Calculated properties

Q: What does PBEsol give for Co5Cr (Amm2) (remark: doubtful)?
A: The formation energy per atom is 0.03 eV/atom.

Q: What does HSE06 give for Na3Bi (P-3c1) (remark: doubtful: it includes the strain energy of another functional's geometry)?
A: The formation energy per atom is -0.46 eV/atom.
In experiments on Na3Bi (P63/mmc), the formation enthalpy is -190.5 kJ/mol.

Task: estimate the r2SCAN-L result for IrSrSi (P4/nmm) (remark: doubtful: it includes the strain energy of another functional's geometry).
Answer: formation energy per atom -0.75 eV/atom

Task: estimate the BEEF-vdW result for Ni5CoNb5Ti (Imm2) (remark: doubtful: it includes the strain energy of another functional's geometry).
Answer: formation energy per atom -0.17 eV/atom

Task: estimate the PET-OMat-S (machine-learned potential) result for In3MgCaSr3 (R3m).
Answer: formation energy per atom -0.36 eV/atom

Task: estimate the r²SCAN result for ordered Sn0.5Ge0.25Si0.25 (P21/m).
Answer: formation energy per atom 0.08 eV/atom

Q: What does r2SCAN+SOC give for SnTi2N (P63/mmc) (remark: doubtful: it includes the strain energy of another functional's geometry)?
A: The formation energy per atom is -1.17 eV/atom.

Q: What does MACE-MPA-0 (machine-learned potential) give for Mn2Fe5Ni7 (P4/mmm)?
A: The formation energy per atom is -0.03 eV/atom.

Q: What does SevenNet-0 (machine-learned potential) give for Co2Pt2Ni5 (C2/m)?
A: The formation energy per atom is -0.01 eV/atom.

Task: estimate the PBEsol result for monoclinic cobalt diantimonide (P21/c).
Answer: formation energy per atom -0.23 eV/atom
Experimentally, CoSb2 (P21/c) has a formation enthalpy of -13 kcal/mol (single crystal, 298 K).

Task: estimate the LDA result for ordered In0.25Al0.75P (Cm) (remark: doubtful: it includes the strain energy of another functional's geometry).
Answer: formation energy per atom -0.51 eV/atom

Q: What does MS0 give for ordered Ba0.5Sr2.5InGaSn2 (C2) (remark: doubtful: it includes the strain energy of another functional's geometry)?
A: The formation energy per atom is -0.63 eV/atom.